Simulation summary

the aqueous cleavage of the Si-N bond of Si(OH)3-NH2 (a cluster model of silicon nitride) by HF, no further explicit waters, etchant at 1 mol/L, associative path by ωB97M-V/C-PCM//B3LYP-D4 (remark: this method missed its lab check; the change with temperature is unreliable; ωB97M-V's Si-N barriers are far below those from measured etch rates) -> decadic logarithm of the Eyring–Polanyi rate per bond in s⁻¹ at 80 °C with etchant at 1 mol dm⁻³ 8.9
Si-Si bond oxidation in an aqueous medium with HO2⁻ as the oxidant (silicon represented by a SiH2(OH)-SiF3 cluster), 3 further explicit waters, etchant at 1 mol/L, multistep oxidation by DLPNO-CCSD(T)/CBS//B3LYP-D4 plus ωB97M-V/SMD solvation (remark: this method missed its lab check; the change with temperature is unreliable; counts from a minimum that may not be reached) -> decadic logarithm of the Eyring–Polanyi rate per bond in s⁻¹ at 80 °C with etchant at 1 mol dm⁻³ 2.7
the aqueous cleavage of the Si-Si bond of Si(SiH3)F2-SiH3 (a cluster model of silicon) by water, 6 further explicit waters, in pure water, associative path by r2SCAN-D4/SMD//B3LYP-D4 (remark: this method missed its lab check; the change with temperature is unreliable) -> base-10 logarithm of the per-bond Eyring rate (s⁻¹) in neat water at 80 °C 2.5, base-10 logarithm of the per-bond Eyring rate (s⁻¹) in neat water at 160 °C 2.8
the aqueous cleavage of the Si-Si bond of Si(OH)3-SiF3 (a cluster model of silicon) by water, 3 further explicit waters, in pure water, associative path by PBE0-D3(BJ)/SMD//B3LYP-D4 (remark: this method missed its lab check; the change with temperature is unreliable) -> base-10 logarithm of the per-bond Eyring rate (s⁻¹) in neat water at 80 °C 3.0, base-10 logarithm of the per-bond Eyring rate (s⁻¹) in neat water at 160 °C 3.3